Calculated properties

When Cs3P2Br9 [R3m, no. 160] is calculated with r2SCAN+rVV10, the density is 4.27 g/cm³ and the cohesive energy is 2.76 eV/atom.

When NaCl-type scandium monosulphide is calculated with DFT-r2SCAN, the density is 3.62 g/cm³, the cohesive energy is 5.60 eV/atom and the states at Fermi level is 0.51 per eV per atom. Experimentally, ScS (Fm-3m) has a density of 3.59 g/cm³ (pycnometry).

When Mg3TiO4 [P2/c, no. 13] is calculated with DFT-r2SCAN, the density is 3.99 g/cm³, the energy above competing phases is 137 meV/atom and the cohesive energy is 5.44 eV/atom.

We ran DFT-PBE on Gd2CuSi [Fm-3m, no. 225] and found that its density is 7.70 g/cm³, its energy above competing phases is 96 meV/atom, its cohesive energy is 4.30 eV/atom and its states at Fermi level is 0.65 per eV per atom.